- substitutional Gd on the Hf site at the 90° head-to-tail (011) domain wall of orthorhombic Pca2_1 Hf₀.₅Zr₀.₅O₂, a twin that exchanges b and c, by the operation (a,c,b), cations ordered in planes that alternate along a, charge -1, defect at (0, 0, 0) of the non-polar parent's cell, one defect per 75 Å² of wall, wall moving with oxygen staying in its cation tetrahedron: r²SCAN+rVV10 (remark: not checked against measurements) barrier for the same area of wall without the defect 0.067 eV
- reaction Ru(chd)(CO)3* → Ru(CO)3* + chd* on Al-terminated RuAl(100) precovered with 6.2 CH3 per nm², 1.61 nm² cell, chd: 1,3-cyclohexadiene: harmonic transition-state theory on r²SCAN+rVV10//rev-vdW-DF2 (remark: the same calculation in rev-vdW-DF2 missed its lab check on clean surfaces' barriers; DFT didn't follow the whole path; may be too fast, as any rise to the separated fragments isn't counted) log10 of the forward rate constant in s⁻¹ (200 °C) 1.5, log10 of the forward rate constant in s⁻¹ (300 °C) 3.5, log10 of the forward rate constant in s⁻¹ (400 °C) 4.9, log10 of the reaction probability per collision from the gas (300 °C, if the layer doesn't block it) -7.7
- fluorinated wurtzite ZnO(0001), with 5.6 bridging F per nm², Cl atom (bonded to 3 Zn of the surface) of reacted SiMe3Cl (split into C3H9FSi (with F from the slab, with no bond to the surface) and Cl (on Zn)), coverage 0.92 per nm²: r²SCAN ΔSCF on r²SCAN+rVV10 geometries (remark: its lab check passed, but had no case like this; the slab has an unscreened polarization field; the slab's own field lowers the top's lines by roughly 0.2 eV against the substrate's; other products may be lower) core-level Cl 2p3/2 binding energy (from the vacuum level of the adsorbate-free surface, calibrated to one measured line) 204.30 eV
- clean Mo(110), surface Mo atom (bonded to 10 Mo, and to N of the adsorbate; 0.1 Å above the adsorbate-free surface's top heavy atom) beside intact adsorbed MeNH2, coverage 0.89 per nm²: RPBE ΔSCF on r²SCAN+rVV10 geometries (remark: its lab check passed, but had no case like this) core-level Mo 3d5/2 binding energy (from the Fermi level, calibrated to one measured line) 227.81 eV, core-level Mo 3d5/2 binding-energy shift (relative to the substrate's own line) -0.08 eV
- amorphous oxide of In and Zn in the atomic ratio 1:2, O atom (bonded to 3 In and 2 Zn at 2.11 to 2.32 Å), defect-free, quenched sample 5: LAK on r²SCAN geometries (remark: such values missed their lab check; a learned potential made the glass) quadrupole coupling C_Q of ¹⁷O -2.04 MHz
- H₃PO₄-induced splitting of WO₂(OH)-OWO₂OH (WO₃ model cluster) at its W–O bond under aqueous conditions, no further explicit waters, etchant at 1 mol/L, a path on which the metal first binds the new group: ωB97M-V/C-PCM//B3LYP-D4 (remark: this method missed its lab check; in ωB97M-V/SMD it lies below a neighboring minimum, so is no barrier from that side; includes the metal's uptake of water; the metal may hold too few waters; forms with a further bridge, which can be much lower, were left out) Gibbs energy of the third transition state relative to the separated reactants (W-O breaks, 25 °C) -1.3 kJ/mol
- solid Gd(hmds)(C10H9)2 (C10H9 has SMILES Cc1cc2cccc[c-]2c1), molecular crystal, space group P21/c, 4 formula units per primitive cell: rev-vdW-DF2 (remark: this method missed its lab check on differences between like compounds; this functional's sublimation energies depend on the pseudopotentials) static sublimation energy (no vibrations) 148.9 kJ/mol, sublimation enthalpy at 298 K (estimated as the static energy minus 2RT) 143.9 kJ/mol, energy to separate the crystal into unrelaxed molecules 153.9 kJ/mol, energy change of a free molecule on relaxing from its shape in the crystal -5.0 kJ/mol
- gaseous FeO2, name: iron dioxide: B2GP-PLYP-D3(BJ)//ωB97X-D3(BJ) (remark: this method's mean absolute error is over its lab check's limit; a ground state's spin is unsure) adiabatic electron affinity 2.82 eV